First-principles data

crystal & case & functional & remark & maximum Gibbs energy rise from the reactants or any minimum to a later transition state at 25 °C [kJ mol⁻¹] & log10(k$_{Eyring}$/s⁻¹) per bond at 25 °C with 1 mol/L etchant \\
\hline
aqueous cleavage of the Si-O bond of Si(C2H5)(OH)2-OSiH3 (a cluster model of a low-k film or a silane's monolayer) by F⁻ & extra explicit waters: 3, etchant: 1 M, mechanism: associative & PBE0-D3(BJ)/SMD//B3LYP-D4 & this method missed its lab check & 72.3 & 0.1 \\